DFT results

With GGA-PBE, we obtain for Ag3CdNiSe4 (P-43m) (uniaxial strain ε = +0.5% along [001]) a density ρ of 5.891 g/cm3, a mean distance to the closest neighbouring atom of 2.566 Å, a minimum first-shell coordination distance d_min of Se of 2.498 Å, a longest Se–neighbour distance in the first coordination sphere of 2.796 Å and an average transverse strain of -0.217 %.